DFT results

monoclinic HfO2(-111) fluorinated to 18.3 F atoms/nm², surface Hf atom (bonded to 4 F and 4 O; 2.3 Å below the adsorbate-free surface's top heavy atom) beside intact adsorbed EtOH, adsorbed at an areal density of 0.76/nm² | PBEsol ΔSCF on r²SCAN+rVV10 geometries (remark: its lab check passed, but had no case like this; the surface is metastable, as it has a lower form; its calibration, in a metal, may not carry over; a bond of the surface opens; less sure for a transition metal in a compound) | Hf 4f7/2 core-level binding energy (CLBE, from the surface's pre-adsorption vacuum level, aligned to one measured peak) 24.30 eV